First-principles data

compound & symmetry & theory & remark & ω$_{max}$(Γ) [1/cm] \\
\hline
NaBaBi & F$\bar{4}$3m & DFT (PBEsol) & doubtful: two programs disagree under PBEsol; without LO-TO splitting & 122 \\